DFT results

Ga4TeSe3 (P3m1) by PBE+D3(BJ) -> computed band gap E<sub>g</sub> 0.47 eV